First-principles data

compound  functional  remark  ideal fracture energy referenced to plain, relaxed crystal surfaces [J/m2]
(505̄3) twin in TaN (WC prototype)  r2SCAN meta-GGA  not checked against measurements; a lower structure may exist  3.59